transition-state theory on RPBE//r2SCAN+rVV10 run on clean Si(001)-(2×1) surface with a nearby Ge atom in the nearest equivalent top site without a bond to the reaction site, reaction PH3(g) → PH2* + H* (dissociative adsorption) at the two atoms of one dimer (bare Si and bare Si), A = 2.36 nm² per surface cell (remark: r2SCAN+rVV10 missed its lab check on barriers; the adsorbed state is at another site) finished: log10 of the rate constant in s⁻¹ from the adsorbed state at 400 °C = 7.5, log10 of the rate constant in s⁻¹ from the adsorbed state at 600 °C = 8.7, log10 of the rate constant in s⁻¹ from the adsorbed state at 800 °C = 9.4, log10 of the rate constant in s⁻¹ from the adsorbed state at 1000 °C = 9.9
transition-state theory on rev-vdW-DF2//r2SCAN+rVV10 run on H/Si(111) at a coverage of one H on every top-layer Si atom, etch step (*Si)3Si(OH) + H2O(g) + H2O(g) → (*Si)2Si(OH)2 + *SiH + H2O(g) (H2O breaking the Si-Si back bond, with a second H2O as the proton's relay), simulation cell of 1.15 nm² (remark: r2SCAN+rVV10 missed its lab check on barriers) finished: log10 of the rate constant in s⁻¹ for reaction from the adsorbed state at 25 °C = -26.8, log10 of the rate constant in s⁻¹ for reaction from the adsorbed state at 250 °C = -10.8, log10 of the rate constant in s⁻¹ for reaction from the adsorbed state at 600 °C = -2.3
transition-state theory on HSE06-D3(BJ)//r2SCAN+rVV10 run on amorphous SiO₂ with 4.1 OH/nm², reaction O-H* + SiMe3(NEt2) → O-SiMe2(NEt2)* + CH4 (first ligand exchange), A = 1.45 nm² per surface cell (remark: r2SCAN+rVV10 missed its lab check on barriers; one patch of a glass that a learned potential made) finished: log10 of the rate constant in s⁻¹ from the adsorbed state at 100 °C = -6.8, log10 of the rate constant in s⁻¹ from the adsorbed state at 200 °C = -2.7, log10 of the rate constant in s⁻¹ from the adsorbed state at 300 °C = 0.0, log10 of the rate constant in s⁻¹ from the adsorbed state at 400 °C = 1.9